Simulation summary

r²SCAN+rVV10 predicts that Sb2TeI (R-3m) has a bulk elastic modulus of 25 GPa.